compound; system; theory; remark; smallest bond length d(Ti–Si) [Å]; longest Ti–Si bond [Å]; bond length between surface Ti and adsorbate C [Å]
bare, unpassivated (001) surface of the C54 polymorph of TiSi₂; "surface Ti atom (bonded to 7 Si, and to C of the adsorbate; 0.1 Å above the adsorbate-free surface's top heavy atom) beside intact adsorbed AlMe3, adsorbate coverage of 0.64 per nm²"; r2SCAN+rVV10; "the thin slab distorts; the surface is metastable, as it has a lower form; a bond of the surface opens"; 2.53; 2.80; 2.35